crystal  space group  system  method  remark  result  experiment
Be-Mn compound Be₂Mn  No. 194  (101̄0) surface, 10.7 Å film  GGA-PBEsol  doubtful  mean distance to the nearest neighbour 2.109 Å; distance between the film's outermost nuclei 9.711 Å; shortest distance between two atoms 1.949 Å  -
NbSnS₂Se₂  No. 10  -  r2SCAN+rVV10  -  density of states within about 0.4 eV of the Fermi level 0.347 states/eV per atom  -
In₃P₂Sb  No. 156  Si_Sb, 1 in 4  WC  doubtful  net spin moment of the cell 0.042 μB; largest spin moment on one atom 0.004 μB  -
Ta3TiZn2Si2  Fmm2  -  MACE-MPA-0 (machine-learned potential)  doubtful: the cell and its end members may not have kept one structure  energy of mixing from Ti2ZnSi and Ta2ZnSi in the Pmmm structure -11.12 meV/atom  -
TiCoSi₄ (titanium cobalt silicide)  No. 38  -  GGA-PBEsol  -  density of states within about 0.2 eV of the Fermi level 0.559 states/eV per atom  -
B20 rhodium germanide  -  (001) surface, 12.1 Å film  DFT-LDA  -  work function 4.80 eV  -
aluminum nitride (AlN)  No. 225  -  GGA-PBEsol  -  mean electronic relative permittivity 5.154; long-wavelength refractive index (mean over directions) 2.270; birefringence (extraordinary less ordinary index) 0.000  AlN (P63mc): electronic permittivity = 4.6, refractive index = 2.15 (infrared)
pyrite iron disulfide  -  (001) surface, 10.6 Å film  DFT-LDA  doubtful  ionization energy 5.25 eV  -
Mo-Ru-Ir-Al compound MoRu₂Ir₂Al₄  No. 156  neutral Ru_Ir (next to 7 Al and 1 Ru), 36-atom cell  MS2  -  density of states within about 0.4 eV of the Fermi level 0.726 states/eV per atom  -
HfVS₄ (hafnium vanadium sulfide)  No. 10  nanosheet, 4 layers  PBE+D3(BJ)  -  mean distance to the nearest neighbour 2.409 Å; height between the outermost atoms 19.80 Å; mean spacing of the layers 5.606 Å  -
InGaAlSb₃ (indium gallium aluminum antimonide)  No. 44  (010) surface, 8.9 Å film  GGA-PBEsol  -  mean distance to the nearest neighbour 2.685 Å; distance between the film's outermost nuclei 7.323 Å; shortest distance between two atoms 2.639 Å  -
Mo-Pt compound MoPt  -  thin film exposing the (100) face, about 11 Å thick ({0001} on the underlying hexagonal axes)  SCAN  -  density of states within about 0.2 eV of the Fermi level 0.799 states/eV per atom  -
HfZrSi₂O₈  No. 119  neutral Va_Si (site 2 of 2), 36-atom cell, from the pure elements  r2SCAN meta-GGA  -  formation energy 16.01 eV  -
BaSrZr₂O₆ (barium strontium zirconium oxide)  No. 44  Cl_O (site 2 of 3), 16.7% Cl  GGA-PBEsol  -  lattice constant a 5.874 Å; lattice constant b 9.083 Å; lattice constant c 5.883 Å; mean distance from the doped site to its 2 nearest neighbours 2.607 Å; change in volume per atom 10.65 %  -
Y2O3  R-3c  -  optB86b-vdW  -  theoretical band gap 4.49 eV  Y2O3 (Ia-3): band gap = 5.6 eV (approximate)
dinickel germanide (Ni₂Ge)  No. 62  (010) surface, 3.8 Å film  DFT-LDA  -  work function 5.02 eV  -
ordered Ta₀.₅Nb₀.₅N  No. 157  -  AM05  doubtful: it includes the strain energy of another functional's geometry  formation energy -1.25 eV/atom  -
Fe-Pt-Ni compound FePtNi  No. 156  Co_Fe, under -1% of biaxial strain in the (0001) plane, 25% Co  GGA-PBEsol  -  density of states within about 0.4 eV of the Fermi level 0.948 states/eV per atom; spin polarisation near the Fermi level -59.86 %; net spin moment of the cell 14.23 μB; largest spin moment on one atom 2.885 μB  -
Li₂MgZrO₄ (lithium magnesium zirconium oxide)  No. 119  (100) surface, 8.4 Å film  r2SCAN meta-GGA  -  ionization energy 5.52 eV  -
Si₂CN₄  No. 41  (100) surface, 8.3 Å film  DFT-LDA  -  ionization energy 6.80 eV  -
ordered SnS₁.₅Se₀.₅  -  nanosheet  HSE06 hybrid DFT  -  theoretical band gap 1.67 eV  -
Al2InGaSe4  -  neutral Al vacancy (next to 1 In and 3 Se) in a sheet, 32-atom cell, from the pure elements  GGA-PBE  -  formation energy 2.41 eV  -
Ta2NbSi6  C222  (001) surface, 19.7 Å film  GGA-PBEsol  -  work function 4.24 eV  -
Li-Zr-Nb-Cu compound LiZrNbCu  No. 25  (010) surface, 6.5 Å film  DFT-LDA  -  density of states within about 0.2 eV of the Fermi level 1.037 states/eV per atom  -
MoNbS₂Se₂  No. 156  neutral Va_Mo, 24-atom cell, from the pure elements  PBEsol+D3(BJ)-ATM+SOC  doubtful: it includes the strain energy of another functional's geometry  formation energy 5.64 eV  -
CSi₇  No. 115  neutral Si_C, 32-atom cell, C-rich  PET-MAD-S 1.6 (machine-learned potential)  -  formation energy -1.63 eV  -
TaWSe₄ (tantalum tungsten selenide)  No. 187  neutral Va_Ta, 24-atom cell  PBE+D3(BJ)  -  density of states within about 0.4 eV of the Fermi level 0.288 states/eV per atom  -
Ti₃NiSi₄ (titanium nickel silicide)  No. 6  neutral Va_Ti (8-fold site), 32-atom cell  GGA-PBEsol  doubtful: the average over energy may be far from the value at the Fermi level itself, and can even change the other way  density of states within about 0.4 eV of the Fermi level 0.569 states/eV per atom  -
CoNiSi₂ (cobalt nickel silicide)  No. 31  (010) surface, 15.5 Å film  GGA-PBEsol  -  density of states within about 0.2 eV of the Fermi level 0.556 states/eV per atom  -
Ca₂AuAs (calcium gold arsenide)  No. 71  under -3% of biaxial strain in the (110) plane (on the ordered crystal's own axes)  GGA-PBE  -  theoretical gap between filled and empty levels 0.050 eV  -
VCo₂Si (vanadium cobalt silicide)  No. 225  -  GGA-PBE  -  mean Fermi velocity 1.900 10⁵ m/s; largest spin moment on one atom 1.096 μB  -
HfZrGe₂S₂  No. 99  -  GGA-PBEsol  doubtful  density of states within about 0.4 eV of the Fermi level 0.201 states/eV per atom  -